Calculated properties

Task: estimate the rev-vdW-DF2 on r2SCAN+rVV10 geometries result for the reaction Si-O + NH3 → Si-NH2 + H-O of one molecule with one Si-O bond in Hf₂Si₂O₅N₂ in the amorphous state (arithmetic mean across 3 typical bonds) (remark: barely checked against measurements; a learned potential made the glass; probably about 0.2 eV too low, to judge by coupled cluster on molecules; the search is unsure in glasses with a metal; a higher saddle may lie on the way; at some sites a higher saddle may lie on the way; at some sites it includes a lasting rearrangement of the glass).
Answer: transition-state energy (relative to the free gas and the empty glass) 2.90 eV

Q: What does rev-vdW-DF2 give for interstitial chlorine just below the Al/Co-terminated (110) surface of CoAl (areal chlorine concentration 1.5 nm⁻², lowest-energy configuration with the atom 2.15–4.3 Å below the surface) (remark: this method missed its lab check on pure metals; magnetic, but relaxed without spin)?
A: The absorption energy (Cl taken from gaseous HCl minus ½ H2, negative if exothermic) is 6.72 eV and the energy relative to Cl on the surface is 8.25 eV.

Task: estimate the DFT-HSE06 result for the (Sc_{Mg} + V_{O}) complex in MgO (magnesium oxide) [#225] (most stable configuration of each charge state) (remark: the supercell may bias an open shell's anisotropy; not checked against measurements).
Answer: transition level above the valence band top at a hydrostatic volume change of -1.5% (+1/0) 5.732 eV, transition level above the valence band top at a hydrostatic volume change of +1.5% (+1/0) 5.685 eV, transition level above the valence band top at -2% biaxial strain in the (001) plane in the most favourable orientation (+1/0) 5.636 eV, transition level above the valence band top at +2% biaxial strain in the (001) plane in the most favourable orientation (+1/0) 5.601 eV, transition level above the valence band top at -1% strain under uniaxial stress along [110] in the most favourable orientation (+1/0) 5.671 eV and transition level above the valence band top at +1% strain under uniaxial stress along [110] in the most favourable orientation (+1/0) 5.643 eV

Task: estimate the r2SCAN+rVV10 result for the reaction Si-O + H2S → Si-SH + H-O of one molecule with one Si-O bond in fluorosilicate glass (SiOF) with 7 atomic percent fluorine (model composition Si₃₆F₈O₆₈) (at one typical 1.61 Å bond of the attacked SiO4 unit, leaving O shared by 2 Si with a bond angle of 168°, product-state values) (remark: the glass is a bond-switching model).
Answer: Bader charge of the attacked Si 3.13 e, Bader charge of the leaving O -1.45 e, Bader charge of the molecule's S -0.60 e and Bader charge of the transferred H 0.66 e

Q: What does harmonic transition-state theory on RPBE//rev-vdW-DF2 give for the reaction SiH3Cl* → SiH3* + Cl* on Ru/Si-terminated CsCl-type RuSi(110) precovered with 3.1 PF3 per nm² (0.97 nm² cell) (remark: it may split as it lands; the barrier may be too high, as the path starts above the reactants' lowest state)?
A: The log10 of the forward rate constant in s⁻¹ (200 °C) is 2.9, the log10 of the forward rate constant in s⁻¹ (300 °C) is 4.6 and the log10 of the forward rate constant in s⁻¹ (400 °C) is 5.8.

Task: estimate the HSE06 on r2SCAN+rVV10 geometries result for ZrO₂ (polar orthorhombic Pca2₁) doped with Er on 6.25% of the cation sublattice and charge-balanced by vacancies on 1.56% of O sites (film orientation (111), biaxial strain +2%, one Zr₃₀Er₂O₆₃ SQS, switching path: uniform, via Pbcm, oxygen through the cation planes) (remark: not checked against measurements).
Answer: switching barrier 177.5 meV per formula unit

Task: estimate the PBEsol on rescaled r2SCAN geometries result for a free-standing 1.19 nm diameter [110] nanowire of Al2Sc [Fd-3m] (33 atoms per repeat, as Al22Sc11) (remark: this method missed its lab check on elements' work functions).
Answer: work function 3.91 eV

Task: estimate the r2SCAN+rVV10//rev-vdW-DF2 result for the decomposition of Si₃H₈* to SiH₃SiH₂SiH₂* + H* over silicon-terminated tetragonal WSi₂(112) with preadsorbed chlorine (8.0 atoms/nm²) (slab cell with a surface area of 1.24 nm²) (remark: the same calculation in rev-vdW-DF2 missed its lab check on clean surfaces' barriers; the layer has a lower arrangement that the search missed; the surface itself rearranges; counts from the reactant's rearranged layer; the top may be too high, as its layer is in a higher form than the reactant's; may include a further rebuilding of the surface; any barrier to entering the layer is left out).
Answer: energy of the transition state relative to the gas-phase reactant 0.34 eV

Task: estimate the HSE06 ΔSCF on r2SCAN+rVV10 geometries result for a C atom (bonded to 2 H, C and Zn, and to Zr of the surface) of intact adsorbed ZnEt2 on (1̄11)-oriented monoclinic ZrO₂ after surface hydroxylation (4.5 × 10¹⁴ OH/cm² in bridging sites) (adsorption density 0.75 nm⁻²) (remark: its lab check passed, but had no case like this; a bond of the surface opens).
Answer: core-level C 1s binding energy (from the vacuum level of the adsorbate-free surface, calibrated to one measured line) 288.28 eV

Task: estimate the transition-state theory on HSE06-D3(BJ)//r2SCAN+rVV10 with a ωB97M-V cluster correction result for the reaction O-H* + O-SnI3* → (O)2SnI2* + HI (later ligand exchange; following O-H* + SnI4 → O-SnI3* + HI; the grafted Sn is bonded to one O of the surface) on a-SiO₂ slab with a surface OH concentration of 4.1 per nm² (A_cell = 1.45 nm²) (remark: r2SCAN+rVV10 missed its lab check on barriers; one patch of a glass that a learned potential made).
Answer: log10 of the rate constant of crossing the barrier in s⁻¹ (100 °C) -7.8, log10 of the rate constant of crossing the barrier in s⁻¹ (200 °C) -3.5, log10 of the rate constant of crossing the barrier in s⁻¹ (300 °C) -0.7 and log10 of the rate constant of crossing the barrier in s⁻¹ (400 °C) 1.3

Task: estimate the LAK on r2SCAN geometries result for an O atom (bonded to 2 Ga and 1 Zn; 3.37 Å from the defect) at interstitial H (charge -1; as a hydroxyl; nearest metals Ga at 2.5 Å, Zn at 2.6 Å, Ga at 2.7 Å, Zn at 2.7 Å and Zn at 2.9 Å) in amorphous Ga-Zn oxide (Ga:Zn = 2:1) (remark: such values missed their lab check; a learned potential made the glass; metals trap two of the electrons; includes a lasting rearrangement of the glass).
Answer: quadrupole coupling C_Q of ¹⁷O 4.23 MHz

Q: What does LAK on r2SCAN geometries give for a Ga atom (bonded to 4 O; to 5 O without the defect; 2.05 Å from the defect) at an O vacancy (charge +2; the missing O was bonded to 3 Ga; nearest metals Ga at 1.6 Å, Ga at 2.1 Å, Ga at 2.2 Å, Ga at 3.1 Å and Ga at 3.3 Å) in amorphous Ga2O3 (remark: such values missed their lab check; a learned potential made the glass; includes a lasting rearrangement of the glass)?
A: The quadrupole coupling C_Q of ⁷¹Ga is 32.9 MHz.

Task: estimate the HSE06 ΔSCF on r2SCAN geometries result for the (As_{Si} + Sc_{Si}) complex in 4H-SiC [#186] (4H polytype, charge 0, on the Si site with 4 C at 1.89 to 1.90 Å and the Si site with 4 C at 1.88 to 1.89 Å, atom: C with 2 Si at 1.85 Å, 1 As at 1.88 Å and 1 Sc at 2.17 Å, 1.9 Å from the defect) (remark: such values missed their lab check).
Answer: core-level C 1s binding-energy shift (relative to the same site in the perfect crystal) -0.15 eV and core-level C 1s binding-energy shift (relative to the mean over C's sites in the perfect crystal) -0.12 eV

Q: What does rev-vdW-DF2 give for the reaction Rh(acac)(cod)* → Rh(cyclo[CH2CH2CHCHCH2CHCHCH])(acac)* + H* on Rh(211) precovered with 1.1 acac per nm² (1.78 nm² cell, acac: acetylacetonate, cod: 1,5-cyclooctadiene)?
A: The C-H distance in the transition state (breaking bond) is 1.45 Å, the magnitude of the transition state's imaginary frequency (rigid slab) is 793 cm-1, the net Bader charge on the adsorbate in the transition state is -0.35 e and the zero-point correction to the forward barrier is -0.13 eV.

Q: What does PBEsol ΔSCF on r2SCAN+rVV10 geometries give for a Si atom (in Cl5Si2; bonded to 3 Cl and Si) of reacted Si2Cl6 (split into Cl5Si2 (on P) and Cl (on In)) on clean InP(110) (adsorption density 0.68 nm⁻²) (remark: not checked against measurements; other products may be lower)?
A: The core-level Si 2p3/2 binding-energy shift (relative to Si bonded to 3 Cl and Si in gaseous Si2Cl6) is -1.33 eV.

Q: What does rev-vdW-DF2 give for the reaction Al(N(CH3)2)(Cp)* → Al(Cp)* + N(CH3)2* on Al-terminated D023-ZrAl3(110) (remark: this method missed its lab check)?
A: The activation barrier from the adsorbed reactant is 0.78 eV.